Computed values

Task: estimate the r2SCAN result for a Ga atom (with a share of the trapped electrons; neighbours O at 1.86, 1.87 and 1.88 Å; nearest metal Ga at 2.40 Å; 2.53 Å from the defect) at an O vacancy holding one H (charge -1; as H on metal; the missing O was bonded to 1 In and 2 Ga; nearest metals Ga at 1.6 Å, In at 2.1 Å, Ga at 2.5 Å, Zn at 3.4 Å and In at 3.5 Å) in low-density amorphous InGaZnO4 (5.53 g/cm³) (remark: a learned potential made the glass; metals trap two of the electrons, and in HSE06 such forms are almost never as stable as charge +1; includes a lasting rearrangement of the glass).
Answer: n_s(defect) − n_s(no defect) within the same atom's sphere 0.08

Task: estimate the r2SCAN result for an In atom (with a share of the trapped electrons; neighbours O at 2.20, 2.22, 2.23, 2.41 and 2.61 Å; nearest metal Ga at 2.82 Å; 6.3 Å from the defect) at an O vacancy holding one H (charge -1; as H on metal; the missing O was bonded to 3 In and 1 Ga; nearest metals Ga at 2.0 Å, In at 2.3 Å, In at 2.3 Å, In at 2.8 Å and Zn at 3.5 Å) in amorphous indium gallium zinc oxide with an atomic ratio of In:Ga:Zn = 3:2:1 (remark: a learned potential made the glass; it may ionize in a larger cell; metals trap two of the electrons, and in HSE06 such forms are almost never as stable as charge +1; includes a lasting rearrangement of the glass).
Answer: n_s(defect) − n_s(no defect) within the same atom's sphere 0.10